1. Ga$_2$Ru$_3$Ti (No. 123): DFT-r2SCAN interband ε$_2$ at 0.5 eV 27, interband ε$_2$ at 0.75 eV 10, interband ε$_2$ at 1 eV 7.1, interband ε$_2$ at 1.25 eV 11, interband ε$_2$ at 1.5 eV 10, interband ε$_2$ at 2 eV 13
2. AlCa$_2$Si (No. 38): DFT-r2SCAN interband ε$_2$ at 0.5 eV 2.6, interband ε$_2$ at 0.75 eV 3.7, interband ε$_2$ at 1 eV 10, interband ε$_2$ at 1.25 eV 9.6, interband ε$_2$ at 1.5 eV 16, interband ε$_2$ at 2 eV 16
3. Ba2Pd4GaSb3 (P-4m2): DFT-r2SCAN interband ε$_2$ at 3 eV 6.7, interband ε$_2$ at 5 eV 6.4
4. Sc3Rh (Immm): DFT-r2SCAN interband ε$_2$ at 3 eV 10, interband ε$_2$ at 5 eV 7.6
5. PdRh$_3$Zn$_4$ (No. 123): DFT-r2SCAN interband ε$_2$ at 3 eV 11, interband ε$_2$ at 5 eV 5.2
6. InNi$_2$Tm$_2$ (No. 65): DFT-r2SCAN interband ε$_2$ at 3 eV 11, interband ε$_2$ at 5 eV 6.9
7. Ga$_3$Ru$_4$Sc (No. 47): DFT-r2SCAN interband ε$_2$ at 0.5 eV 88, interband ε$_2$ at 0.75 eV 54, interband ε$_2$ at 1 eV 28, interband ε$_2$ at 1.25 eV 18, interband ε$_2$ at 1.5 eV 11, interband ε$_2$ at 2 eV 8.5
8. BaMg$_4$Sn$_8$ (No. 139): DFT-r2SCAN interband ε$_2$ at 3 eV 12, interband ε$_2$ at 5 eV 2.7
9. BaAgAl (C2/m): DFT-r2SCAN interband ε$_2$ at 0.5 eV 41, interband ε$_2$ at 0.75 eV 28, interband ε$_2$ at 1 eV 28, interband ε$_2$ at 1.25 eV 23, interband ε$_2$ at 1.5 eV 16, interband ε$_2$ at 2 eV 15
10. Al$_2$NiYb (No. 63): DFT-r2SCAN interband ε$_2$ at 0.5 eV 77, interband ε$_2$ at 0.75 eV 46, interband ε$_2$ at 1 eV 26, interband ε$_2$ at 1.25 eV 19, interband ε$_2$ at 1.5 eV 22, interband ε$_2$ at 2 eV 17
11. AuSn2 (Pbca): DFT-r2SCAN interband ε$_2$ at 3 eV 15, interband ε$_2$ at 5 eV 3.9
12. Au$_4$Ba$_2$BiIn$_3$ (No. 115): DFT-r2SCAN interband ε$_2$ at 3 eV 6.5, interband ε$_2$ at 5 eV 6.0